SCAN run on NaMg15C24 (Cm) (remark: doubtful: the moment doesn't fit the electron count, so bands are partly filled on this k-mesh) finished: largest on-site spin moment = 0.081 Bohr magnetons
MACE-MPA-0 (machine-learned potential) run on Ba6Pd2Zn (P-31m) finished: formation energy from the elements = -0.30 eV atom⁻¹
mTASK run on (1 1 0)-oriented ReGaSi surface (P4/nmm), 9.0-Å-thick slab finished: calculated band gap = 0.00 eV
PET-MAD-S 1.6 (machine-learned potential) run on Rh3Pt7 (C2/m) finished: formation energy from the elements = -0.05 eV atom⁻¹
r2SCAN+rVV10 run on (1 0 0)-oriented Co3Si surface (Pmmn), 4.0-Å-thick slab finished: γ_surf = 2.14 J/m²
r2SCAN run on SiO2 (silicon dioxide), film, in (10-11) orientation,, ~14 Å thick finished: conduction band minimum below the vacuum level = 4.25 eV
r2SCAN run on Ga2SiSe (I-42d) finished: calculated band gap = 1.38 eV
HSE06 run on (1 1 0)-oriented TaCoCuAl surface (F-43m), 4.2-Å-thick slab finished: calculated band gap = 0.24 eV
HSE06 run on (11-20)-oriented GdTlSe2 surface (R-3m), 4.1-Å-thick slab finished: ionization energy = 5.58 eV
r2SCAN run on Fe4Al3Ge (P4/mmm), Al-site Ga (site 2 of 2), 1-in-12 replacement (remark: doubtful: the cell isn't fully relaxed) finished: density of states within about 0.4 eV of the Fermi energy = 0.710 states/eV per atom, DOS spin polarization near EF = -22.29 %, net spin magnetic moment per cell = 16.81 Bohr magnetons, largest on-site spin moment = 2.542 Bohr magnetons
HSEsol run on Sb8Te3 (C2/m), neutral N interstitial, 33 atoms/cell finished: density of states within about 0.4 eV of the Fermi energy = 0.172 states/eV per atom
BEEF-vdW run on 6R-tantalum diselenide (R3m), Ta-site Ru (site 1 of 2), 1-in-8 replacement (remark: doubtful: the cells may differ in a second way, such as a distortion that only some of them made, so their differences needn't come from the stated change) finished: density of states within about 0.4 eV of the Fermi energy = 0.440 states/eV per atom